First-principles data

formula & system & theory & remark & result \\
\hline
fluorine-functionalized amorphous HfO2 at a coverage of 6.7 F/nm² & reaction F* + aniline → NHPh* + HF, lateral cell area 1.19 nm², under 10 Pa of gas & transition-state theory on rev-vdW-DF2//r2SCAN+rVV10 & this method missed its lab check on sticking probabilities; one patch of a glass that a learned potential made; the slab has a lower form & log10 of the reverse rate constant in s⁻¹ (250 °C) 6.2; log10 of the reaction probability per collision (250 °C) -14.2 \\
clean Ru(0001) & (3-aminopropyl)triethoxysilane adsorbed, lateral cell area: 1.01 nm² & transition-state theory on rev-vdW-DF2//r2SCAN+rVV10 & this method missed its lab check on desorption; crowded by its periodic images & Arrhenius activation energy of molecular desorption (250 °C) 2.12 eV; log10 of the rate constant of molecular desorption in s⁻¹ (150 °C) -4.7; log10 of the rate constant of molecular desorption in s⁻¹ (250 °C) 0.2; log10 of the rate constant of molecular desorption in s⁻¹ (350 °C) 3.4; log10 of the rate constant of molecular desorption in s⁻¹ (450 °C) 5.8 \\